When TbRu3B2 in P6/mmm is calculated with r²SCAN, the lowest plasmon energy is 16.88 eV and the width of the hyperbolic region is 0.00 eV. When Co21B6Sb2 in Fm-3m is calculated with r²SCAN, the lowest plasmon energy is 21.46 eV and the plasmonic quality factor −ε_1/ε_2 at 633 nm is 0.05. When Sb5Se5S2 in C2/m is calculated with r²SCAN+rVV10, the lowest plasmon energy is 16.97 eV and the width of the hyperbolic region is 0.41 eV. We ran r²SCAN on Mg3Rh4Al in P4/mmm and found that its lowest plasmon energy is 16.03 eV. We ran r²SCAN on MgPt5Ge in P4/mmm and found that its lowest plasmon energy is 20.34 eV. We ran r²SCAN on YRh3H6 in R32 and found that its lowest plasmon energy is 14.83 eV and its width of the hyperbolic region is 0.00 eV. We ran r²SCAN on Rh3Sn in I4/mmm and found that its lowest plasmon energy is 21.05 eV. When NiIrZn2 in P4/mmm is calculated with r²SCAN, the lowest plasmon energy is 14.22 eV.